First-principles data

compound & symmetry & method & calculated smallest same-k valence-to-conduction gap with SOC [eV] \\
\hline
KTlHg2Cl6 & C2/c & r2SCAN+rVV10 & 2.88 \\